rhombohedral BaTiO$_{3}$ (R3m), Si$_\text{O}$ defect by r2SCAN with HSE06 band edges (remark: such peaks were too low in GaN) -> emission peak energy for radiative hole capture in charge state +2 2.17 eV
MgZnO2 (Pmc21), Li on Zn's site, an ordered alloy by r2SCAN with HSE06 band edges + a polaron self-interaction correction (remark: such peaks were too low in GaN; this method missed its lab check on levels) -> emission maximum assuming radiative electron capture by a center of charge 0 1.86 eV